Computed values

PBE+D3(BJ) gives a two-dimensional crystal of TaMoSe₄ in C2/m (2 layers thick) a work function of 5.43 eV.
PBEsol predicts that a (110)-oriented surface of RuCoAl₂ in P4/mmm (t_film = 4.1 Å) has a work function of 4.81 eV.
PBEsol gives the (010) surface of orthorhombic NiGe in Pnma (6.9 Å film) a work function of 4.67 eV.
PBEsol gives a (101̄0)-oriented surface of ZrTi₂N₃ in P3̄m1 (t_film = 8.0 Å) a work function of 4.05 eV.